First-principles data

Crystal  Symmetry  Method  Remark  Energy of mixing from Ti3NbPd2 and Ti3NbPt2 in the P4/mmm structure [meV/atom]
Nb2 Pd3 Pt1 Ti6  I4mm, #107  DFT-r2SCAN  doubtful: the cell and its end members may not have kept one structure  -8.864